DFT results

compound & system & theory & remark & result \\
\hline
hydroxylated (0001) surface of hexagonal La2O3 with 10.0 OH groups per nm² & surface O atom (bonded to 2 La, and to Hf of the adsorbate; 0.2 Å below the adsorbate-free surface's top heavy atom) beside the adsorbed product of the step O-Hf(NMe2)3* + H2O → O-Hf(NMe2)2(OH)* + HNMe2 (earlier: Hf(NMe2)4 binds at O-H and loses NMe2 as HNMe2), adsorbed at a surface density of 0.83 × 10¹⁴ per cm² & r2SCAN ΔSCF on r2SCAN+rVV10 geometries & its lab check passed, but had no case like this; one of several forms of this termination; the surface is metastable, as it has a lower form; the substrate's O line converged slowly; the product may have lower forms & O 1s core-level shift excluding final-state screening, relative to the same line of the substrate 0.00 eV \\
aminated monoclinic HfO2(001) (bridging NH2: 3.8 nm⁻², bridging OH: 3.8 nm⁻²) & O atom (bonded to 2 O) of intact adsorbed O3, adsorbed at a surface density of 0.95 × 10¹⁴ per cm² & r2SCAN ΔSCF on r2SCAN+rVV10 geometries & not checked against measurements; the surface is metastable, as it has a lower form; at best metastable, as a reacted form is lower; a bond of the surface opens & initial-state part of the O 1s shift (relative to O bonded to 2 O in gaseous O3) -5.92 eV \\
(0001)-oriented α-Al2O3 with its surface hydroxylated to 15.3 bridging OH per nm² & O atom (in C4H10AlO4; bonded to 2 O) of the adsorbed product of the step O-AlMe(OiPr)* + O3 → O-AlMe(OCMe2-OOOH)* (earlier: AlMe2(OiPr) monomer binds at O-H and loses Me as CH4), adsorbed at a surface density of 0.73 × 10¹⁴ per cm² & r2SCAN ΔSCF on r2SCAN+rVV10 geometries & its lab check passed, but had no case like this; the product may have lower forms & O 1s core-level shift excluding final-state screening, relative to the same line of the substrate 4.33 eV \\